{"compound": "cubic double perovskite Ba2GdNbO6", "method": "r2SCAN", "bulk over shear modulus": 1.87, "longitudinal sound speed [km/s]": 6.10, "transverse sound speed [km/s]": 3.41, "mean sound speed [km/s]": 3.80, "Debye temperature [K]": 454, "minimum lattice thermal conductivity [W/(m K)]": 1.2}